Calculations on Ag3Pd3Cd2 (Fmmm) with LDA yield a N(E) within ~0.4 eV of EF of 0.256 states/eV per atom.
With optB86b-vdW, we obtain for TaGe2 (P3212) a N(E) within ~0.4 eV of EF of 0.323 states/eV per atom.
With HSE03, we obtain for Ge substituting for Al (3-fold site) in Ba3Al5 (P63/mmc) (1 in 20) a N(E) within ~0.4 eV of EF of 0.369 states/eV per atom.
Calculations on a cadmium substitutional on magnesium in trigonal intermetallic SrMgAl4 (No. 164) (1/9 substitution) with r²SCAN (remark: doubtful) yield a N(E) within ~0.4 eV of EF of 0.468 states/eV per atom.
With r²SCAN+rVV10, we obtain for a silver substitutional on mercury in tetragonal mercury chromium selenide (HgCr2Se4) (No. 141) (1/4 substitution) a N(E) within ~0.4 eV of EF of 0.226 states/eV per atom, a spin polarisation of the electronic states near the Fermi level of 52.52 %, a net spin magnetisation per cell of 23.16 μB and a largest single-site spin moment (m_max) of 3.067 μB.
With HSE, we obtain for hexagonal La2Ni2GeSi (No. 187) a N(E) within ~0.4 eV of EF of 0.617 states/eV per atom.
Calculations on tetragonal Ti2MnIr2NiAl2 (No. 115) with AM05 yield a N(E) within ~0.4 eV of EF of 0.493 states/eV per atom.
With HSE, we obtain for a neutral vacant rhodium site (next to 2 Co and 10 Rh) in trigonal intermetallic Rh7Co2 (No. 162) (calculated in a cell of 27 atoms) (remark: not the ground state) a N(E) within ~0.4 eV of EF of 0.701 states/eV per atom, a spin polarisation of the electronic states near the Fermi level of -22.34 %, a net spin magnetisation per cell of 31.96 μB and a largest single-site spin moment (m_max) of 2.431 μB.
Calculations on a germanium substitutional on gallium (12-fold site) in tetragonal intermetallic HfIrGa5 (No. 123) (10% Ge-doped) with GGA-PBEsol yield a N(E) within ~0.4 eV of EF of 0.368 states/eV per atom.
Calculations on Ti5NbC3 (C2/m) with r²SCAN+SOC yield a N(E) within ~0.4 eV of EF of 0.560 states/eV per atom.
Calculations on hexagonal tantalum cobalt silicide (Ta2Co3Si) (No. 194) with r²SCAN+rVV10 yield a N(E) within ~0.4 eV of EF of 0.928 states/eV per atom.
Calculations on rhombohedral intermetallic Nb6Zn7 (No. 166) with OFR2 yield a N(E) within ~0.4 eV of EF of 0.658 states/eV per atom.
With SG4, we obtain for an arsenic substitutional on tellurium in rhombohedral platinum telluride (PtTe) (No. 166) (1/14 substitution) a N(E) within ~0.4 eV of EF of 0.455 states/eV per atom.
With HSE, we obtain for a manganese substitutional on molybdenum in hexagonal niobium molybdenum silicide (NbMoSi) (No. 189) (16.7% Mn-doped) a N(E) within ~0.4 eV of EF of 0.247 states/eV per atom.
With mBEEF, we obtain for triclinic intermetallic Ca3Pt4Zn7 (No. 2) a N(E) within ~0.4 eV of EF of 0.365 states/eV per atom.
Calculations on neutral antisite iridium on the yttrium sublattice in tetragonal intermetallic Y2IrNi (No. 123) (calculated in a cell of 32 atoms) with TASK yield a N(E) within ~0.4 eV of EF of 0.586 states/eV per atom.
With r²SCAN+D3(BJ)-ATM, we obtain for a neutral Mg vacancy (site 1 of 3) in Mg5Ag6Al (C2/m) (24-atom cell) a N(E) within ~0.4 eV of EF of 0.257 states/eV per atom.
With r²SCAN, we obtain for a beryllium substitutional on iron (site 1 of 4) in cubic iron germanide (Fe13Ge3) (No. 221) (1/26 substitution) a N(E) within ~0.4 eV of EF of 0.680 states/eV per atom, a spin polarisation of the electronic states near the Fermi level of -48.44 % and a largest single-site spin moment (m_max) of 2.892 μB.
Calculations on neutral antisite silicon on the copper sublattice in trigonal calcium nickel copper silicide (Ca2Ni3CuSi2) (No. 156) (calculated in a cell of 32 atoms) with HISS yield a N(E) within ~0.4 eV of EF of 0.316 states/eV per atom.
With r²SCAN, we obtain for Cu9Al2Ge (P4/mmm) a N(E) within ~0.4 eV of EF of 0.283 states/eV per atom.
Calculations on an antimony substitutional on germanium in tetragonal VWGeSi3 (No. 99) (1/4 substitution) with SOGGA yield a N(E) within ~0.4 eV of EF of 0.304 states/eV per atom.
Calculations on a neutral vacant titanium site (3-fold site) in rhombohedral Ti8CN4 (No. 166) (calculated in a cell of 26 atoms) with rMS-RPBEl yield a N(E) within ~0.4 eV of EF of 0.473 states/eV per atom.
Calculations on a neutral vacant iron site (14-fold site) in orthorhombic Fe12B5Si (No. 71) (calculated in a cell of 36 atoms) with r²SCAN (remark: doubtful: the cells may differ in a second way, such as a distortion that only some of them made, so their differences needn't come from the stated change) yield a N(E) within ~0.4 eV of EF of 0.539 states/eV per atom, a spin polarisation of the electronic states near the Fermi level of -36.19 %, a net spin magnetisation per cell of 52.57 μB and a largest single-site spin moment (m_max) of 2.817 μB.
Calculations on a neutral Ir vacancy in BaIrRhP2 (I-4m2) (25-atom cell) with HSE yield a N(E) within ~0.4 eV of EF of 0.417 states/eV per atom.